Simulation summary

At the r2SCAN+rVV10 level, HgBe2In2I6 (mercury beryllium indium iodide) (space group P-1, No. 2) shows an energy above hull of 52 meV/atom, a cohesive energy of 2.54 eV/atom, a density of 5.21 g/cm³ and a formation energy with spin-orbit coupling of -0.469 eV/atom. At the r2SCAN+rVV10 level, La4Ni3Sb8 (lanthanum nickel antimonide) (space group P-4m2, No. 115) shows an electrons per atom (filled shells, La 5d) of 2.2, a band centre from the Fermi level (filled shells, La 5d) of -2.50 eV, an electrons per atom (filled shells, La 4f) of 0.2, a band centre from the Fermi level (filled shells, La 4f) of -1.60 eV, an electrons per atom (filled shells, Ni 3d) of 8.9 and a band centre from the Fermi level (filled shells, Ni 3d) of -1.77 eV. According to r2SCAN, the Zr-Au-In compound Zr4Au3In (space group P4/mmm, No. 123) has a bulk modulus of 116 GPa. At the r2SCAN level, RbAuH3 (space group I4/mmm) shows a formation energy of -0.2 eV per atom.